Computed values

Calculations on chalcopyrite LiGaTe2 (I-42d) with r2SCAN yield a r2SCAN electron-phonon coupling constant λ at a doping of 0.1 holes per atom of 0.77, a r2SCAN logarithmically averaged phonon energy ħω_log at a doping of 0.1 holes per atom of 5.9 meV, a superconducting critical temperature T_c at a hole doping of 0.1 per atom (anisotropic theory, r2SCAN) of 2.7 K and a r2SCAN superconducting transition temperature at a doping of 0.1 holes per atom of 2.5 K.

Calculations on SrCaPb (Pnma) with QSGW yield a computed bandgap energy of 0.73 eV.